DFT results

Crystal, Symmetry, Case, Theory, Remark, Result
silicon-I, -, "C_Si–O_i, charge 0, Cs symmetry, local vibrational mode: the highest of 5, an asymmetric Si-O-Si stretch", r2SCAN, -, harmonic vibrational wavenumber 1121 cm-1; harmonic wavenumber for a supercell of 64 lattice sites with single-k-point sampling 1130 cm-1; ω_harm (¹⁶O→¹⁸O at defect O) 1070 cm-1
"AlN(10-10), with one NH2 on each top Al and one H on each top N", -, "band of the N-H stretch of NH bonded to Al and Hf (one mode per cell) at the reacting site after the step N-H* + Hf(NMe2)4 → N-Hf(NMe2)3* + HNMe2, 0.9 nm² cell", rev-vdW-DF2, the product may have lower forms, ω_harm 3294 cm-1
"β-Si3N4(0001) (NH2: 6.0 nm⁻², NH: 6.0 nm⁻²)", -, "band of the antisymmetric N-H stretch of hydrogen-bonded NH2 bonded to Si (one mode per cell) at the reacting site after the step N-H* + MoCl5 → N-MoCl4* + HCl, cell covering 1.5 square nanometres", rev-vdW-DF2, such values missed their lab check in r2SCAN+rVV10; the product may have lower forms, ω_harm 3443 cm-1
baddeleyite-type hafnium oxide, -, "N_i–N_i, charge +4, Ci symmetry, local vibrational mode: the 2nd highest of 5, shared by the defect's N and N", HSE06 at r2SCAN's lattice, "its lab check passed, but had no case like this", harmonic vibrational wavenumber 1057 cm-1
monoclinic zirconia, -, "H_i–O_i, charge -1, C1 symmetry, local vibrational mode: the highest of 3, mainly a stretch of O-H", r2SCAN, -, harmonic vibrational wavenumber 3651 cm-1; ω_harm (defect H → D) 2656 cm-1; ω_harm (¹⁶O→¹⁸O at defect O) 3639 cm-1
OH-terminated amorphous SiO2 (4.1 OH nm⁻²), -, "band of the rock of CH3 bonded to C (mixed with the C-C stretch of CH3 bonded to C; the higher in wavenumber of 2 such; 2 modes per cell) at the reacting site after the step O-H* + O-Hf(NEtMe)3* → (O)2Hf(NEtMe)2* + HNEtMe (earlier: Hf(NEtMe)4 binds at O-H and loses NEtMe as HNEtMe), cell covering 1.5 square nanometres", PBEsol, "such values missed their lab check in r2SCAN+rVV10; one small patch, and a learned potential made the glass; the product may have lower forms", intensity-weighted average harmonic wavenumber 1048 cm-1
uncovered (111) face of copper, -, "band of the S-C stretch of CH2 bonded to C and S (mixed with the skeletal bend at CH2 bonded to C and S; one mode per cell) at the reacting site after the step EtSH → SEt* + H* (EtSH dissociates at a bond to H), cell covering 0.9 square nanometres", PBEsol, such values missed their lab check in r2SCAN+rVV10; the product may have lower forms, ω_harm 604 cm-1
wurtzite GaN, P63mc, "Ca on Ga's site next to Li on Ga's site, charge -2, Cs symmetry, local vibrational mode: the highest of 5 found about its light atoms, mainly a stretch of N-Li, in a phonon gap", r2SCAN, "its lab check passed, but had no case like this; the defect has a further local mode, which wasn't calculated; further local modes may be missing", harmonic vibrational wavenumber 495 cm-1; harmonic frequency with ⁶Li replacing ⁷Li at the defect's Li site 501 cm-1; harmonic LVM frequency for ¹⁵N instead of ¹⁴N at one nitrogen located 2.02 Å from the defect lithium 488 cm-1
gaseous ScO(OH)⁻, -, "doublet, anion of: hydroxooxoscandium", ωB97X-D3(BJ), -, "harmonic vibrational wavenumber (mode 1 of 6, in increasing order) 176 cm-1; harmonic vibrational wavenumber (mode 2 of 6, in increasing order) 395 cm-1; harmonic vibrational wavenumber (mode 3 of 6, in increasing order) 410 cm-1; harmonic vibrational wavenumber (mode 4 of 6, in increasing order) 575 cm-1; harmonic vibrational wavenumber (mode 5 of 6, in increasing order) 908 cm-1; harmonic vibrational wavenumber (mode 6 of 6, in increasing order) 3950 cm-1"
gaseous Ge(OH), -, name: hydroxogermanium, ωB97X-D3(BJ), -, "harmonic vibrational wavenumber (mode 1 of 3, in increasing order) 702 cm-1; harmonic vibrational wavenumber (mode 2 of 3, in increasing order) 793 cm-1; harmonic vibrational wavenumber (mode 3 of 3, in increasing order) 3869 cm-1"
4H-silicon carbide, #186, "B_Si–H_i, 4H polytype, charge 0, C3v symmetry, local vibrational mode: the highest of 3, mainly a stretch of C-H", PBEsol at r2SCAN's lattice, -, harmonic wavenumber for a supercell of 96 lattice sites with single-k-point sampling 2992 cm-1
germanium-I, -, "Si_Ge–Sn_Ge, at the measured lattice, charge 0, C3v symmetry, local vibrational mode: the highest of 2, 2-fold degenerate", r2SCAN, -, harmonic vibrational wavenumber 389 cm-1; harmonic wavenumber for a supercell of 64 lattice sites with single-k-point sampling 396 cm-1; harmonic vibrational frequency with silicon-30 substituted for the defect's silicon-28 atom 379 cm-1
"hydroxylated bixbyite In2O3(111), with 3.4 bridging OH per nm²", -, "band of the bend of OH bonded to three In (the lower in wavenumber of 2 such; one mode per cell) at the reacting site before the step O-H* + MoO2Cl2 → O-MoO2Cl* + HCl, 1.8 nm² cell", r2SCAN+rVV10, such values missed their lab check in r2SCAN+rVV10, ω_harm 586 cm-1; ω_harm (D in place of H) 437 cm-1
β-gallium oxide, -, "Fe_Ga–H_i, charge +1, at a 6-fold site of Ga, Cs symmetry, local vibrational mode: the 2nd highest of 3, a bend or wag of H across its bond to O", HSE06 at r2SCAN's lattice, -, harmonic vibrational wavenumber 1419 cm-1
dimerized 2×1 (100) surface of Si0.5Ge0.5 with one hydrogen atom chemisorbed on each dimer atom, -, "band of the antisymmetric Hf-N stretch of N bonded to two C and Hf (mixed with the rock of CH3 bonded to N; 2 modes per cell) at the reacting site after the step Si-H* + Hf(NMe2)4 → Si-Hf(NMe2)3* + HNMe2, cell covering 1.2 square nanometres", PBEsol, one random arrangement of the alloy; the product may have lower forms, intensity-weighted average harmonic wavenumber 529 cm-1
gaseous Fe(NO)⁺, -, "triplet, cation of: nitrosyliron", ωB97X-D3(BJ), -, "harmonic vibrational wavenumber (mode 1 of 4, in increasing order) 258 cm-1; harmonic vibrational wavenumber (mode 2 of 4, in increasing order) 259 cm-1; harmonic vibrational wavenumber (mode 3 of 4, in increasing order) 505 cm-1; harmonic vibrational wavenumber (mode 4 of 4, in increasing order) 1923 cm-1"